Formula, System, Theory, Remark, Activation barrier (from the adsorbed state) [eV], Transition-state energy (relative to the separated reactants) [eV], Reverse barrier (from the adsorbed products) [eV]
α-cristobalite SiO2(101) surface with 4.9 single silanol groups/nm², "reaction O-Sc(C5H5)2* + H2O → O-Sc(C5H5)(OH)* + CpH (co-reactant's ligand exchange; following O-H* + ScCp3 → O-Sc(C5H5)2* + CpH; the grafted Sc is bonded to one O and one OH of the surface), 1.63 nm² surface cell", rev-vdW-DF2//r²SCAN+rVV10, r2SCAN+rVV10 missed its lab check on barriers, 0.89, -0.12, 0.39